{"formula": "Mo2Pt2SSe4Te3", "sg": "Pm", "xc": "MACE-MPA-0 (machine-learned potential)", "remark": "doubtful: it includes the strain energy of another functional's geometry", "ΔH_mix relative to Mo4SSe4Te3 (Pm) and Pt4SSe4Te3 (Pm) [meV/atom]": 48.92}